compound	space group	case	functional	ρph(77 K) from Ziman's formula (r2SCAN, with any SOC correction) [micro-ohm cm]
Sc3P2Te	P-3m1	spin-orbit: if heavy	the Boltzmann equation for a metal (r2SCAN, scaled by Ziman's formula, with PBEsol's spin-orbit correction)	1.71
hexagonal B7 Hf4 Si1	P-6m2, No. 187	spin-orbit: if heavy	the Boltzmann equation for a metal (r2SCAN, scaled by Ziman's formula, with PBEsol's spin-orbit correction)	0.74
TaPt2	Immm	spin-orbit: if heavy	the Boltzmann equation for a metal (r2SCAN, scaled by Ziman's formula, with PBEsol's spin-orbit correction)	2.97
tetragonal P1 Si9 W5	I4mm, No. 107	spin-orbit: if heavy	the Boltzmann equation for a metal (r2SCAN, scaled by Ziman's formula, with PBEsol's spin-orbit correction)	3.91
rhombohedral Au1 Rb1 Zn2	R3m, No. 160	spin-orbit: if heavy	the Boltzmann equation for a metal (r2SCAN, scaled by Ziman's formula, with PBEsol's spin-orbit correction)	3.41
hexagonal B4 Ca1 Ta1	P6/mmm, No. 191	-	the Boltzmann equation for a metal (r2SCAN, scaled by Ziman's formula, with PBEsol's spin-orbit correction)	1.18
Mg2AuIn	P4/mmm	spin-orbit: if heavy	the Boltzmann equation for a metal (r2SCAN, scaled by Ziman's formula, with PBEsol's spin-orbit correction)	1.87
orthorhombic B2 Ta3 W4	Cmmm, No. 65	spin-orbit: if heavy	the Boltzmann equation for a metal (r2SCAN, scaled by Ziman's formula, with PBEsol's spin-orbit correction)	1.71
trigonal Au2 Cs1 In3	P-3m1, No. 164	spin-orbit: if heavy	the Boltzmann equation for a metal (r2SCAN, scaled by Ziman's formula, with PBEsol's spin-orbit correction)	8.05
trigonal Pt3 Te4	P-3m1, No. 164	spin-orbit: if heavy	the Boltzmann equation for a metal (r2SCAN, scaled by Ziman's formula, with PBEsol's spin-orbit correction)	6.81
hafnium indium carbide MAX phase	-	spin-orbit: if heavy	the Boltzmann equation for a metal (r2SCAN, scaled by Ziman's formula, with PBEsol's spin-orbit correction)	2.00
tetragonal Bi2 La3 Te3	P4/nmm, No. 129	spin-orbit: if heavy	the Boltzmann equation for a metal (r2SCAN, scaled by Ziman's formula, with PBEsol's spin-orbit correction)	6.82